Computed values

| Formula | Symmetry | Case | Functional | Remark | Result |
|---|---|---|---|---|---|
| Cr1 F2 O8 P2 V1 | #2 | Va_P (q = 0), 28-atom supercell | r2SCAN | - | M_tot per cell 1 Bohr magnetons; highest spin magnetic moment among all atomic sites 1.001 Bohr magnetons |
| ReSTe | F-43m | Sn substituting for Re, 1 in 16 | B1WC | - | M_tot per cell 1 Bohr magnetons; highest spin magnetic moment among all atomic sites 0.416 Bohr magnetons |
| Cu1 Ga1 Rh1 Ta1 | #216 | Ga_Cu (q = 0), 32-atom supercell | PBEsol | doubtful | M_tot per cell 0.319 Bohr magnetons; highest spin magnetic moment among all atomic sites 0.037 Bohr magnetons |
| Sn6SiO8 | F-43m | Re substituting for Sn, 8.33% Re | TASK | - | M_tot per cell 1 Bohr magnetons; highest spin magnetic moment among all atomic sites 1.011 Bohr magnetons |
| Mg2 O3 Zn1 | #164 | Ag_Zn, 1/4 substitution | LAK | - | M_tot per cell 1 Bohr magnetons; highest spin magnetic moment among all atomic sites 0.468 Bohr magnetons |
| Cr1 Mn1 O6 Y2 | #14 | Va_Y (q = 0), 40-atom supercell | HSEsol | not the ground state | M_tot per cell 25 Bohr magnetons; highest spin magnetic moment among all atomic sites 3.422 Bohr magnetons |
| potassium magnesium chloride | #127 | Se_Cl (4-fold site), 1/24 substitution | PBEsol | - | M_tot per cell 1 Bohr magnetons; highest spin magnetic moment among all atomic sites 0.578 Bohr magnetons |
| Rb2NaIrCl6 | I4/m | neutral Cl interstitial, 30-atom cell | LDA | doubtful: the moment doesn't fit the electron count, so bands are partly filled on this k-mesh | M_tot per cell 0.888 Bohr magnetons; highest spin magnetic moment among all atomic sites 0.228 Bohr magnetons |
| alpha-K₃NiO₂ | - | Niᵢ (q = 0), 24-atom supercell | PBEsol | - | M_tot per cell 4 Bohr magnetons; highest spin magnetic moment among all atomic sites 0.826 Bohr magnetons |
| YMnRuC2 | I-4m2 | neutral Ru vacancy, 25-atom cell | PBEsol | doubtful | M_tot per cell 2.873 Bohr magnetons |
| ordered In₀.₈Al₀.₂P₀.₄As₀.₆ | #8 | Hg_In (site 2 of 4), 1/12 substitution | LDA | doubtful | M_tot per cell 0.000 Bohr magnetons; highest spin magnetic moment among all atomic sites 0.000 Bohr magnetons |
| Mg1 O4 Y2 | #74 | Va_Mg (q = 0), 28-atom supercell | HSE06 | - | M_tot per cell 2 Bohr magnetons; highest spin magnetic moment among all atomic sites 0.429 Bohr magnetons |
| chalcopyrite magnesium silicon phosphide | - | Y_Mg, 1/10 substitution | DD-RSH-CAM | doubtful | M_tot per cell 0.000 Bohr magnetons; highest spin magnetic moment among all atomic sites 0.000 Bohr magnetons |
| Co2 H3 Mo2 Na1 O10 | #12 | N_O (next to 1 Mo), 1/20 substitution | r²SCAN+rVV10 | - | M_tot per cell 13 Bohr magnetons; highest spin magnetic moment among all atomic sites 2.761 Bohr magnetons |
| La6OsI10 | P-1 | neutral Os interstitial, 34-atom cell | PBEsol | - | M_tot per cell 0.085 Bohr magnetons; highest spin magnetic moment among all atomic sites 0.053 Bohr magnetons |
| F6 Mg1 Mo1 | #148 | In_Mo, 1/4 substitution | M06-SX | - | M_tot per cell 5 Bohr magnetons; highest spin magnetic moment among all atomic sites 1.481 Bohr magnetons |